TiMo2S6 (space group Cm, No. 8) | rVV10 | density of states within about 0.4 eV of the Fermi level 0.439 states/eV per atom
NbCoGe (010) surface (space group Pnma, No. 62), 7.4 Å thick | r²SCAN+rVV10 | calculated band gap 0.00 eV